## Ti3N2 (R-3c)
r2SCAN meta-GGA results
mass density: 5.12 g/cm^3
formation energy with respect to competing phases: 55 meV per atom
cohesive energy E_c: 6.35 eV atom⁻¹
electronic DOS g(E_F): 0.39 per eV per atom

## Fm-3m Ag(110)/Pmn2_1 Cu3AsS4(010) stack
r2SCAN+rVV10 with HSE06 band edges results
remark: this method failed a lab check: a barrier's change between two metals on one substrate
electron barrier height: 0.444 eV
hole barrier height: 0.525 eV

## Fm-3m PaN(110)/F-43m InAs(110) stack
r2SCAN+rVV10 with HSE06 band edges results
remark: this method failed a lab check: a barrier's change between two metals on one substrate
electron barrier height: -0.371 eV
hole barrier height: 0.662 eV

## single-layer α-In2Se3 (octahedral In down)/Ru(0001) interface
r2SCAN+rVV10 results
remark: the sheet didn't stay whole
ideal work of separation (unrelaxed): 2.07 J/m^2
interlayer distance: 2.22 Å
contact work function: 5.17 eV
shift of the vacuum level caused by the 2D overlayer: -1.09 eV

## Fm-3m CaF2(111)/Cmcm BaPdS2(010) junction
r2SCAN+rVV10 results
separation work: 0.409 J/m^2
shortest nearest-neighbour distance across the interface: 2.54 Å
interface dipole potential: 0.312 eV

## Li2SiO3(100) with a Pt(001) overlayer
r2SCAN+rVV10 results
interfacial distance: 2.26 Å

## Ni6GaTe2 (I4mm)
r2SCAN meta-GGA results
volume: 14.4 Å³ per atom

## Fd-3m ZnRh2O4(100) on Fm-3m MgO(100)
r2SCAN+rVV10 results
separation work: 1.46 J/m^2
shortest nearest-neighbour distance across the interface: 2.00 Å
interface dipole potential: 0.633 eV

## Fm-3m Au(111)/P4_2/nmc ZrO2(001) junction
r2SCAN+rVV10 results
shortest nearest-neighbour distance across the interface: 2.41 Å
interface dipole potential: 0.560 eV

## TiSeS (2L)
r2SCAN+rVV10 results
out-of-plane interlayer stiffness: 67.0 GPa/nm
interlayer shear force constant per unit area: 21.0 GPa/nm
interlayer gap d_gap (nucleus to nucleus): 3.03 Å

## ThCo2As2 (P4/nmm)
r2SCAN meta-GGA results
remark: the magnetic order is undecided
net magnetization: 0.00 μB/atom

## Ibam SiSe2(110) on P21/c La2Si2O7(001)
r2SCAN+rVV10 results
separation work: 0.237 J/m^2
shortest nearest-neighbour distance across the interface: 2.63 Å
interface dipole potential: -1.16 eV

## Sn-terminated Ti2SnC(0001) with a Cu(001) overlayer
r2SCAN+rVV10 results
ideal work of separation (W_sep): 2.52 J/m^2
interfacial work of adhesion (bounded above by 2γ of the metal): 2.52 J/m^2
Young contact angle θ_Y: 75.5 deg
interfacial distance: 2.32 Å

## Imm2 Cu2GeTe3(010) on Fm-3m PbSe(100)
r2SCAN+rVV10 results
shortest nearest-neighbour distance across the interface: 2.45 Å
interface dipole potential: 0.532 eV

## R3m GeTe(11-20) on top of R-3m CuGaO2(01-12)
r2SCAN+rVV10 with HSE06 band edges results
valence-band offset (film minus the substrate): 1.39 eV
conduction-band offset (film minus the substrate): -0.340 eV

## P6_3/mmc Be(0001)/Pm-3m SrZrO3(100) junction
r2SCAN+rVV10 results
shortest nearest-neighbour distance across the interface: 1.56 Å
interface dipole potential: 3.65 eV

## IrMg gate electrode on amorphous ZrO2
r2SCAN meta-GGA results
remark: a learned potential made the glass; this method failed a lab check: effective work function on HfO₂
effective metal work function: 3.65 eV

## F-43m NbRuSb(100) on top of Ibam SiSe2(010)
r2SCAN+rVV10 with HSE06 band edges results
valence-band offset (film minus the substrate): 1.06 eV
conduction-band offset (film minus the substrate): -0.606 eV

## P4_2/nmc HfO2(001)/P2/c ScNbO4(010) junction
r2SCAN+rVV10 results
separation work: 2.05 J/m^2
shortest nearest-neighbour distance across the interface: 2.23 Å
interface dipole potential: 0.952 eV

## Ca2MgNi16 (R3m), partner: sapphire(0001), face: (0 0 1)
DFT (PBEsol) results
PBEsol thermodynamic work of adhesion to the (0001) surface of α-alumina: 1.41 J/m^2
wetting ratio on the (0001) surface of α-alumina using the PBEsol functional: 0.36

## β-gallia-structured Ga2O3(100) with a Sb(0001) overlayer
r2SCAN+rVV10 results
interfacial distance: 3.20 Å

## C2/m NbTe2(20-1) on Im-3m Ta(110)
r2SCAN+rVV10 results
separation work: 1.92 J/m^2
shortest nearest-neighbour distance across the interface: 2.73 Å
contact potential difference: 0.0437 eV

## I41/amd Sn(101) on Fm-3m Ir2P(111)
r2SCAN+rVV10 results
separation work: 2.64 J/m^2
shortest nearest-neighbour distance across the interface: 2.66 Å
contact potential difference: -0.971 eV

## I4_1/amd YSi2(001)/I-4 Cu2ZnSnS4(100) stack
r2SCAN+rVV10 with HSE06 band edges results
remark: this method failed a lab check: a barrier's change between two metals on one substrate
electron barrier height: 0.684 eV
hole barrier height: 0.645 eV